{"formula": "tetragonal BaTiO3", "sg": "P4mm", "case": "W on Ti's site, with the pure elements as reservoirs", "xc": "rev-vdW-DF2 with HSE06 band edges", "remark": "the perfect host is probably unstable at 0 K; not checked against measurements", "formation energy with the Fermi level at midgap [eV]": 0.97, "thermodynamically stable charge state at E_F = E_VBM + E_g/2 [e]": 2}
{"formula": "clean monoclinic ZrO₂(-111) surface", "case": "surface Zr atom (bonded to 6 O, and to 2 F of the adsorbate; 0.4 Å below the adsorbate-free surface's top heavy atom) beside reacted XeF2 (split into Xe (on Zr) and 2 × F (on Zr)), coverage 0.75 per nm²", "xc": "r2SCAN ΔSCF on r2SCAN+rVV10 geometries", "remark": "its lab check passed, but had no case like this; its calibration, in a metal, may not carry over; other products may be lower; less sure for a transition metal in a compound", "Zr 3d5/2 XPS binding energy referred to the vacuum level of the surface before adsorption and calibrated to a single measured peak [eV]": 186.82}
{"formula": "amorphous gallium zinc oxide with an atomic Ga:Zn ratio of 1:2", "case": "O atom (bonded to 1 Ga and 2 Zn; 2.89 Å from the defect) at an O vacancy (charge +2; the missing O was bonded to 1 Ga and 2 Zn; nearest metals Zn at 2.5 Å, Zn at 2.5 Å, Ga at 2.9 Å, Ga at 3.1 Å and Ga at 3.4 Å)", "xc": "r²SCAN", "remark": "not checked against measurements; a learned potential made the glass; includes a lasting rearrangement of the glass; without the cell's charged background, about 0.2 eV higher per unit of positive charge; with the core hole its sign may differ", "initial-state oxygen 1s core-electron binding energy minus its mean value in the film without defects [eV]": -0.24, "initial-state contribution to the O 1s binding energy shift, referenced to the same atom with no defect present [eV]": -0.19}
{"formula": "WF₆ + H₂O₂ → W(OOH)F₅ + HF (gas-phase protonolysis)", "xc": "PW6B95-D3(BJ)//ωB97X-D3(BJ)", "remark": "the same calculation in ωB97M-V missed its lab check on transition metals' reaction enthalpies", "Δ_rH(298 K) [kJ mol⁻¹]": 17.6}
{"formula": "Si", "sg": "Fd-3m", "case": "As on Si's site at the 90° Shockley partial, Burgers vector 1/6⟨112⟩, line along ⟨110⟩, glide plane (111), core structure: glide set, with the double-period reconstruction, one defect per 15.4 Å of line", "xc": "HSE06 on r2SCAN geometries", "remark": "the same calculation in r2SCAN missed its lab check", "segregation energy to the dislocation with E_F at VBM + 0.09 eV, sign chosen so that positive means attraction [eV]": 0.15, "segregation energy to the dislocation with E_F at VBM + 0.97 eV, sign chosen so that positive means attraction [eV]": 0.15}
{"formula": "neutral Co atom interacting with a neutral Rb atom in vacuum", "case": "lowest electronic state found, head-on collision, by centre-of-mass energy", "xc": "scalar-relativistic PBE0", "remark": "not checked against measurements", "r_min at 1000 eV [Å]": 0.582, "r_min at 3000 eV [Å]": 0.4037}
{"formula": "H₂SO₄-induced splitting of Zr(OH)₃-OZr(OH)₃ (ZrO₂ model cluster) at its Zr–O bond under aqueous conditions", "case": "3 further explicit waters, etchant at 1 mol/L, its parts already together, a path on which the metal first binds the new group", "xc": "r2SCAN-D4/SMD//B3LYP-D4", "remark": "this method missed its lab check; the change with temperature is unreliable; the metal has fewer neighbors than in many solids, so may react far more easily than its film; the metal may hold too few waters; ωB97M-V's barriers on metals are below measured ones; forms with a further bridge, which can be much lower, were left out", "log₁₀(k_TST/s⁻¹) per bond (80 °C, [preassociated etchant] = 1 M)": 6.2, "log₁₀(k_TST/s⁻¹) per bond (160 °C, [preassociated etchant] = 1 M)": 7.5}
{"formula": "gaseous YBr3⁺", "case": "doublet, cation of: yttrium tribromide", "xc": "ωB97X-D3(BJ)", "charge on the Y atom from Hirshfeld population analysis (HPA) [e]": 0.99, "lowest net atomic charge on Br from Hirshfeld population analysis [e]": -0.12, "maximum Hirshfeld partial charge among the Br atoms [e]": 0.07, "net Hirshfeld spin population at the Y site": 0.01, "lowest spin population on an individual bromine atom from Hirshfeld analysis": 0.00, "maximum Hirshfeld spin population on a single Br atom": 0.49}
{"formula": "neutral Xe atom interacting with a neutral Os atom in vacuum", "case": "lowest electronic state found, relative to the separate atoms", "xc": "scalar-relativistic ωB97M-V", "remark": "not checked against measurements; lacks spin-orbit coupling, which matters here", "interatomic potential energy U(r) at r = 2 Å [eV]": 5.083, "interatomic potential energy U(r) at r = 2.2 Å [eV]": 2.224, "interatomic potential energy U(r) at r = 2.4 Å [eV]": 1.243, "interatomic potential energy U(r) at r = 2.6 Å [eV]": 0.731, "interatomic potential energy U(r) at r = 2.8 Å [eV]": 0.431, "interatomic potential energy U(r) at r = 3 Å [eV]": 0.257}
{"formula": "OH-terminated amorphous SiO₂ (4.1 OH nm⁻²)", "case": "reaction O-[C4H12NSi]* + HfCp(OMe)3 → O-Hf(C5H5)(OMe)2* + [C4H12NSi]OMe (HfCp(OMe)3 = (cyclopentadienyl)trimethoxohafnium) at a full inhibitor layer of bis(dimethylamino)dimethylsilane (bound by SiMe2(NMe2)2 + H* → SiC4H12N* + C2H7N; 2.1 per nm²), less one molecule per cell,, 1.45 nm² cell, gas at 10 Pa", "xc": "transition-state theory on HSE06-D3(BJ)//r2SCAN+rVV10", "remark": "not checked against measurements; from a constrained structure, not a true saddle; one patch of a glass that a learned potential made; the reference layer relaxed to a lower form; the slab has a lower form; with estimated vibrations", "log10[k(250 °C)/s⁻¹] for the adsorbed precursor state reacting": -7.5}
{"formula": "the aqueous cleavage of the Zn-O bond of Zn(OH)(H2O)2-OSn(OH)3 (a cluster model of an oxide of In, Ga, Zn or Sn, such as IGZO or ITO) by H2O2 (keeping its O-O bond)", "case": "3 further explicit waters, etchant at 1 mol/L, a path on which the metal first binds the new group", "xc": "ωB97M-V/SMD//B3LYP-D4", "remark": "this method missed its lab check; the metal has fewer neighbors than in many solids, so may react far more easily than its film; the metal may hold too few waters; ωB97M-V's barriers on metals are below measured ones; forms with a further bridge, which can be much lower, were left out", "gas-phase electronic component of the free-energy barrier at 25 °C [kJ mol⁻¹]": 29.5, "continuum solvation correction ΔΔG_solv to the free-energy barrier at 25 °C [kJ mol⁻¹]": -7.8, "vibrational zero-point term in the activation Gibbs energy at T = 25 °C [kJ mol⁻¹]": -2.7, "thermal enthalpy contribution to the Gibbs free energy of activation at 25 °C [kJ mol⁻¹]": -1.8, "−TΔ‡S (25 °C) [kJ mol⁻¹]": 4.5}
{"formula": "third transition state in the aqueous cleavage of the Si-O bond of SiF3-OSi(OH)3 (a cluster model of SiO2) by water (helped by H2PO4⁻)", "case": "3 further explicit waters, etchant at 1 mol/L, associative path; at this point: H transfer", "xc": "B3LYP-D4/C-PCM", "r(Si–O_leaving) [Å]": 1.866, "imaginary frequency (absolute value) [cm⁻¹]": 282}
{"formula": "CaCu5-type SrCu₅", "case": "(11-20) top surface, current along [0001], single crystal with fully diffuse surfaces", "xc": "r2SCAN + a Boltzmann size-effect model", "remark": "not checked against measurements; its bulk resistivity comes from a calculation that missed its lab check", "295 K resistivity of a square nanowire, 5 nm × 5 nm cross-section [μΩ-cm]": 17.3, "295 K resistivity of a square nanowire, 10 nm × 10 nm cross-section [μΩ-cm]": 11.9, "295 K resistivity of a square nanowire, 20 nm × 20 nm cross-section [μΩ-cm]": 9.23}
{"formula": "dissociation of adsorbed cyclo[C(CHCH)CHCHCHCH] into cyclo[C(CHC)CHCHCHCH]* and H* on Rh(111)", "xc": "rev-vdW-DF2", "transition-state C–H bond length for the bond being broken [Å]": 1.59, "absolute value of the transition-state imaginary frequency, frozen slab [cm⁻¹]": 803, "net QTAIM charge on the adsorbate in the transition state [e]": -0.42, "zero-point energy correction to the forward activation energy [eV]": -0.14}
{"formula": "amorphous Si₃N₄ with 4.3×10¹⁴ cm⁻² NH₂ and 4.3×10¹⁴ cm⁻² NH", "case": "SiH4 adsorbed, 1.16 nm² cell", "xc": "transition-state theory on rev-vdW-DF2//r2SCAN+rVV10", "remark": "not checked against measurements; one patch of a glass that a learned potential made; the slab has a lower form", "k_B T² d ln k_des/dT for molecular desorption at 250 °C [eV]": 0.23, "log10 of the first-order rate constant for molecular desorption in s⁻¹ at 150 °C": 11.9, "log10 of the first-order rate constant for molecular desorption in s⁻¹ at 250 °C": 12.5, "log10 of the first-order rate constant for molecular desorption in s⁻¹ at 350 °C": 12.8, "log10 of the first-order rate constant for molecular desorption in s⁻¹ at 450 °C": 13.0}
{"formula": "otherwise H-saturated Si(001)(2×1)", "case": "reaction SiH3CH3(g) → SiH3* + CH3* (dissociative adsorption; SiH3 goes to the Ge atom and CH3 to the Si atom) at neighbouring atoms of two dimers in one row (bare Si and bare Ge), 2.36 nm² cell", "xc": "transition-state theory on rev-vdW-DF2//r2SCAN+rVV10", "remark": "r2SCAN+rVV10 missed its lab check on barriers", "log10 k (s⁻¹) for barrier crossing from the adsorbed state, 800 °C": 6.8, "log10 k (s⁻¹) for barrier crossing from the adsorbed state, 1000 °C": 7.6}
{"formula": "amorphous InGaZnO4 (cooled at 270 K/ps)", "case": "O atom (bonded to 2 In, 1 Ga and 1 Zn; 2.75 Å from the defect) at interstitial H (charge -1; as H on metal; nearest metals Zn at 1.6 Å, Ga at 2.4 Å, Ga at 2.6 Å, Zn at 3.3 Å and Zn at 3.4 Å)", "xc": "LAK on r2SCAN geometries", "remark": "such values missed their lab check; a learned potential made the glass; usually not the lowest form at this charge; includes a lasting rearrangement of the glass", "¹⁷O quadrupole coupling C_Q (eQV_zz/h) [MHz]": -1.32}
{"formula": "4H-SiC", "sg": "P6₃mc, No. 186", "case": "Ti dopant on a Si site next to a H interstitial defect (Ti_Si–Hᵢ), 4H polytype, charge -1, Cs symmetry, local vibrational mode: the highest of 3, mainly a stretch of Ti-H", "xc": "r²SCAN", "kinetic energy distribution (KED) fraction for the H atom in the defect": 0.98, "vibration angle of the defect's H atom with respect to the c-axis [degrees]": 66}
{"formula": "dissociation of gaseous Mo(CF₃)Cl₅ into MoCl₅ and CF₃", "xc": "ωB97M-V//ωB97X-D3(BJ)", "remark": "not checked against measurements", "bond strength (BDE, 0 K) [eV]": 0.28}
{"formula": "the aqueous equilibrium [Cu(C2O4)(H2O)4] + C2O4²⁻ ⇌ [Cu(C2O4)2(H2O)]²⁻ + 3 H2O", "case": "ligand, in any protonation state: oxalate", "xc": "ωB97M-V/SMD//B3LYP-D4 with 12 explicit outer waters", "remark": "this method missed its lab check; the method's mean absolute error on like measurements is 1.8 log units", "binding constant expressed as log10 K at 25 °C": 3.8, "standard Gibbs energy of reaction (Δ_rG°) at 25 °C [kJ mol⁻¹]": -21.6}
{"formula": "amorphous Ga2O3", "case": "Ga atom (bonded to 4 O; 2.48 Å from the defect) at interstitial H (charge -1; as a hydroxyl; nearest metals Ga at 2.5 Å, Ga at 2.5 Å, Ga at 2.8 Å, Ga at 3.0 Å and Ga at 3.0 Å)", "xc": "HSE06 on r2SCAN geometries", "remark": "such values missed their lab check; a learned potential made the glass; metals trap two of the electrons, and in HSE06 such forms are almost never as stable as charge +1; includes a lasting rearrangement of the glass", "⁷¹Ga quadrupolar coupling constant C_Q [MHz]": -12.3}
{"formula": "fluorinated silica glass (SiOF) at 7 at.% F (simulated as Si₃₆F₈O₆₈)", "case": "reaction Si-O + H2 → Si-H + H-O of one molecule with one Si-O bond, at one 1.63 Å bond picked for a low product, with the attacked Si bonded to 4 O, and the leaving O to 2 Si at an angle of 123° to the bond", "xc": "PBE0-D3(BJ) on r2SCAN+rVV10 geometries", "remark": "barely checked against measurements; the glass is a bond-switching model; probably about 0.2 eV too low, to judge by coupled cluster on molecules", "E_TS (vs. free gas + empty glass) [eV]": 2.18, "barrier to reaction from the molecule's energetically most favourable state beside the bond [eV]": 2.22}
{"formula": "gas-phase dissociation BMe2(NEtMe)⁺ → BMe2⁺ + NEtMe", "xc": "ωB97M-V//ωB97X-D3(BJ)", "remark": "not checked against measurements", "energy of dissociation at 0 K [eV]": 2.87}
{"formula": "one Ga atom incorporated in the a-SiC:H network with 42% H", "case": "charge +1, Fermi level at mid-gap, mean over cells' lowest sites", "xc": "r2SCAN+rVV10 on r2SCAN geometries", "remark": "not checked against measurements; the glass is a bond-switching model", "solution energy relative to bulk Ga [eV]": 2.09, "solution energy relative to a free gallium atom [eV]": -0.94}
{"formula": "MoSSe monolayer stacked on a MoSe₂ monolayer in the AbA BaB configuration with its Se-Mo-S planes running upward", "case": "sites lettered from the bottom, anions in capitals, strained to a common lattice", "xc": "HSE06 on r2SCAN+rVV10 geometries", "remark": "not checked against measurements", "theoretical bandgap [eV]": 1.7}
{"formula": "BaF₂ (111) surface", "case": "reaction Ba* + F* + SiI4(g) → BaI* + SiFI3(g) at a top Ba atom (originally bonded to 7 F), 1.48 nm² cell", "xc": "r2SCAN+rVV10", "remark": "not checked against measurements", "reaction energy ΔE for taking up the ligand [eV]": -0.95}
{"formula": "I in place of one Ir atom 4.6 Å below the stepped Ir(211) surface", "xc": "RPBE on rescaled rev-vdW-DF2 geometries", "remark": "the same calculation in rev-vdW-DF2 missed its lab check on pure metals", "substitutional formation energy E_f (μ_I from gaseous HI minus 1/2 H₂, μ_Ir from bulk solid Ir) [eV]": 5.07}
{"formula": "PtSi", "sg": "Pnma, No. 62", "case": "freestanding 0.46-nm-diameter nanowire oriented along the [010] direction, 4 atoms per repeat, as Pt2Si2, in a competing spin state with moments of up to 0.16 μB that sum to 0.52 μB", "xc": "PBEsol on rescaled r2SCAN geometries", "remark": "the relaxation wasn't fully converged; functionals differ widely on its moments; its moments gain little, and may vanish with more k-points", "energy per 4-atom cell relative to the nonmagnetic state [eV]": 0.00}
{"formula": "substitutional N on the O site in amorphous In-Zn-O (In:Zn = 1:2)", "case": "at an O site originally bonded to Zn at 1.95 Å, Zn at 1.98 Å, In at 2.17 Å, In at 2.28 Å, Fermi level at the conduction band minimum, against ½N2 and ½O2", "xc": "DD-PBE0", "remark": "a learned potential made the glass; not checked against measurements, and a related check on crystals missed; a single hole may be bound too weakly; one site in one model", "E_f (q = 0) [eV]": 4.78}
{"formula": "polar orthorhombic (Pca21) HfO₂ with Ce on 9.38% of the cation sites", "case": "stress-free, one quasi-random Hf29Ce3O64 cell, single domain, axis 1 the long one and 3 along the polarization as counted from fluorite", "xc": "r2SCAN+rVV10", "remark": "not checked against measurements", "piezoelectric stress coefficient e33 [C m⁻²]": -1.55, "piezoelectric stress coefficient e31 [C m⁻²]": -1.52, "piezoelectric stress coefficient e32 [C m⁻²]": -1.40, "piezoelectric stress coefficient e15 [C m⁻²]": -0.19, "piezoelectric stress coefficient e24 [C m⁻²]": 0.65}
{"formula": "zinc-blende BAs", "case": "O dopant on an As site (O_As), charge +1, O relaxed off the site, no free-carrier scattering, 1e20 defects/cm³", "xc": "HSE06 (partly with r2SCAN force constants) + T-matrix and Boltzmann transport", "remark": "the same calculation in r2SCAN missed its lab check on dopants that give free carriers; from a small supercell, whose images affect the defect strongly", "average inverse relaxation time for phonon-defect scattering at 1.5 THz (mass term only) [ns⁻¹]": 0.12, "average inverse relaxation time for phonon-defect scattering at 2 THz (mass term only) [ns⁻¹]": 0.38, "average inverse relaxation time for phonon-defect scattering at 3 THz (mass term only) [ns⁻¹]": 1.8, "average inverse relaxation time for phonon-defect scattering at 4 THz (mass term only) [ns⁻¹]": 6.1, "average inverse relaxation time for phonon-defect scattering at 6 THz (mass term only) [ns⁻¹]": 35, "average inverse relaxation time for phonon-defect scattering at 8 THz (mass term only) [ns⁻¹]": 64}
{"formula": "pristine Mo(110)", "case": "trimethylindium adsorbed on a full inhibitor layer of (dimethylamino)trimethylsilane (bound by SiMe3(NMe2) → SiC5H14N* + ½ H2; 2.0 per nm²), 1.54 nm² cell", "xc": "optB88-vdW//r2SCAN+rVV10", "remark": "not checked against measurements", "E_ads of the molecule (negative = bound) [eV]": -0.54}